DFT results

Crystal  Space group  Case  Method  Remark  Calculated band gap [eV]  expt.
NaK2GeOF5  I4mm  +2.25% biaxial strain in the (110) plane  HSE06  -  5.28  -
D019 GaFe3  -  -  MS-PBEl  -  0.00  -
Al4N3As  Cm  -  r²SCAN  -  0.00  -
Tl3AsSeS2  Cm  -  HSE06  -  1.43  -
Zn3Mg3Se2Te4  P3m1  -  HSE12s  -  2.42  -
high-pressure clinoenstatite (magnesium metasilicate)  C2/c  +5.4% shear strain between [001] and [010]  SCAN0  -  7.79  unstrained MgSiO3 (enstatite, Pbca): band gap 8.8 eV (300 K, normal-incidence specular reflectance)
NbW4Cr5  P4/mmm  -  HSE06  -  0.00  -
In2La2Ge2O  I4/mmm  -  HSE06  -  0.00  -
Al2CdZr  P4/mmm  on the lattice of ZrGaAl2  HSE06  -  0.00  -
NbLiTe2  P63/mmc  -  HSE06  -  0.86  -
Ni5Co4FeMn2  Pmm2  +3% biaxial strain in the (001) plane  PBEsol  -  0.00  -
PdAgZnAl  P-43m  -  HSEsol  -  0.00  -
AlCsS2  Immm  at 8 GPa  MVS  -  3.59  -
AsSe2  R-3m  on the lattice of SbSe2  LDA  -  0.00  -
FeRuSrO6  P-31c  -4.5% biaxial strain in the (0001) plane  mBEEF  -  0.15  -
AlPd3Mn2  P4mm  spins alternating (001) planes  r²SCAN  -  0.00  -
SnCo4U  F-43m  +0.5% uniaxial strain along [111]  PBEsol+SOC  -  0.00  -
CsCl-type CoTi  -  -  WC  -  0.00  band gap 0 eV (a metal, no gap)
TiSnPtS6  P3m1  on the lattice of ZrSnPtS6  HSE06  -  1.07  -
LaFCl2  R3m  at 2 GPa  HSE06+D3  doubtful: two programs disagree under rev-vdW-DF2  5.69  -
C6H16O14  P-1  at 4 GPa  LDA  -  5.16  -
NaBrF  I4/mmm  on the lattice of NaClF  HSE06  -  1.87  -
Ni2PdSi2  I4/mmm  at 2 GPa  WC  -  0.00  -
CdSr4S5  I4/m  -  HSE06  -  3.17  -